First-principles data

With PBEsol, we obtain for MnBe₃ (Pm-3m, #221) a density of 4.06 g/cm³, an energy above competing phases of 24 meV/atom and a states at Fermi level of 0.42 per eV per atom.
With r2SCAN, we obtain for LuCuO2 (P42/mmc) a density of 6.01 g/cm³, an energy above competing phases of 311 meV/atom and a cohesive energy of 5.77 eV/atom.
Calculations on MgSc₇S₈ (Fm-3m, #225) with r2SCAN yield a density of 3.50 g/cm³, an energy above competing phases of 44 meV/atom, a cohesive energy of 5.37 eV/atom and a states at Fermi level of 0.53 per eV per atom.
With rev-vdW-DF2, we obtain for TlPb2BiAsF5 (P3m1) a density of 7.54 g/cm³ and an energy above competing phases of 50 meV/atom.
With r2SCAN, we obtain for Be₄B (I4/m, #87) a density of 2.08 g/cm³, an energy above competing phases of 351 meV/atom, a cohesive energy of 3.95 eV/atom and a states at Fermi level of 0.23 per eV per atom. Measurements on Be4B (tetragonal, P4/nmm) find a density of 1.94 g/cm³ (theoretical density).
With r2SCAN, we obtain for Fr₂Cs₂Se (R-3m, #166) a density of 3.48 g/cm³, an energy above competing phases of 61 meV/atom and a states at Fermi level of 0.57 per eV per atom.
With r2SCAN, we obtain for Mg2Hf2ZrH10 (R-3m) a density of 6.42 g/cm³, an energy above competing phases of 21 meV/atom, a cohesive energy of 3.48 eV/atom and a states at Fermi level of 0.10 per eV per atom.
With r2SCAN, we obtain for RbCrTiV₂O₈ (Cm, #8) a density of 4.65 g/cm³, an energy above competing phases of 24 meV/atom and a cohesive energy of 5.87 eV/atom.
Calculations on Tm₂AsS (R-3m, #166) with r2SCAN yield a density of 8.56 g/cm³ and a states at Fermi level of 0.282 per eV per atom.
Calculations on LiZrPtIn (F-43m, #216) with r2SCAN yield a density of 9.83 g/cm³, an energy above competing phases of -74 meV/atom and a cohesive energy of 4.71 eV/atom.
With r2SCAN+rVV10, we obtain for Li2Ir (P6/mmm) a density of 8.74 g/cm³, a cohesive energy of 3.78 eV/atom and a states at Fermi level of 0.19 per eV per atom.
With LDA, we obtain for FeBe4Al (F-43m) a density of 3.88 g/cm³ and a states at Fermi level of 0.62 per eV per atom.
Calculations on VO₂(M1) (P2₁/c, #14) with r2SCAN+U yield a density of 4.64 g/cm³ and an energy above competing phases of 9 meV/atom. Experimentally, it has a density of 4.65 g/cm³ (specific gravity).
Calculations on PbBi8Sb4As3 (R3m) with r2SCAN+rVV10 yield a density of 8.52 g/cm³, an energy above competing phases of 42 meV/atom, a cohesive energy of 2.73 eV/atom and a states at Fermi level of 0.29 per eV per atom.
Calculations on ZnPtO₃ (R3c, #161) with r2SCAN yield a density of 9.68 g/cm³, an energy above competing phases of 62 meV/atom and a cohesive energy of 4.12 eV/atom.
Calculations on Cu₄Si₂SeS₅ (Cm, #8) with r2SCAN yield a density of 4.23 g/cm³, an energy above competing phases of 12 meV/atom and a cohesive energy of 4.03 eV/atom.
With r2SCAN, we obtain for NdCrB4 (Pbam) a density of 6.29 g/cm³, an energy above competing phases of -27 meV/atom and a states at Fermi level of 0.05 per eV per atom.
Calculations on rutile TiO₂ (P4₂/mnm, #136) with r2SCAN yield a density of 4.25 g/cm³, an energy above competing phases of 14 meV/atom and a cohesive energy of 6.76 eV/atom. Measurements on it find a density of 4.25 g/cm³ (rutile, from X-ray cell) and a cohesive energy of 458 kcal/mol (rutile).
With r2SCAN, we obtain for Ba₄Bi₂HgZnO₁₂ (R-3, #148) a density of 7.93 g/cm³, a cohesive energy of 4.22 eV/atom and a states at Fermi level of 0.125 per eV per atom.
Calculations on Li₂PtGe₂ (R-3m, #166) with PBEsol yield a density of 8.31 g/cm³, an energy above competing phases of 26 meV/atom and a states at Fermi level of 0.28 per eV per atom.
Calculations on Bi₂MnHfO₆ (R3, #146) with r2SCAN+U yield a density of 8.80 g/cm³ and an energy above competing phases of 45 meV/atom.
With r2SCAN, we obtain for Ba₅Nd₃F₁₉ (R3m, #160) a density of 5.66 g/cm³ and an energy above competing phases of 47 meV/atom.
With r2SCAN, we obtain for Te8Se (C2) a density of 5.68 g/cm³, an energy above competing phases of 5 meV/atom and a cohesive energy of 2.30 eV/atom.
Calculations on FeSi-type RuSi (P213) with r2SCAN yield a density of 8.24 g/cm³, an energy above competing phases of -77 meV/atom and a cohesive energy of 6.14 eV/atom. Experimentally, it has a density of 8.25 g/cm³ (FeSi type).
With PBEsol, we obtain for Sc₃FeCo₈Al₄ (I4/mmm, #139) a density of 6.47 g/cm³, an energy above competing phases of 30 meV/atom and a states at Fermi level of 0.28 per eV per atom.
With r2SCAN, we obtain for Sc₃B₄S (P-6m2, #187) a density of 3.70 g/cm³, an energy above competing phases of 65 meV/atom, a cohesive energy of 6.12 eV/atom and a states at Fermi level of 0.35 per eV per atom.
Calculations on BaGe₂Te₅ (Fd-3m, #227) with r2SCAN+rVV10 yield a density of 5.10 g/cm³, an energy above competing phases of 78 meV/atom and a cohesive energy of 3.36 eV/atom.
Calculations on KBiTeSe (R3m, #160) with r2SCAN+rVV10 yield a density of 5.71 g/cm³, an energy above competing phases of 5 meV/atom and a cohesive energy of 2.98 eV/atom.
Calculations on Al₂SnO₅ (Cm, #8) with r2SCAN yield a density of 4.32 g/cm³, an energy above competing phases of 101 meV/atom and a cohesive energy of 5.73 eV/atom.
With r2SCAN+D4, we obtain for WSi2 (P63/mmc) a density of 8.60 g/cm³, an energy above competing phases of 383 meV/atom and a states at Fermi level of 0.13 per eV per atom. In experiments on WSi2 (tetragonal, I4/mmm), the density is 9.87 g/cm³ (theoretical density).
Calculations on MnOs (Pm-3m) with r2SCAN yield a density of 15.12 g/cm³, an energy above competing phases of 55 meV/atom, a cohesive energy of 5.69 eV/atom and a states at Fermi level of 0.43 per eV per atom.
With r2SCAN, we obtain for Be₂GaN (P6₃/mmc, #194) a density of 4.23 g/cm³, an energy above competing phases of 325 meV/atom, a cohesive energy of 4.24 eV/atom and a states at Fermi level of 0.20 per eV per atom.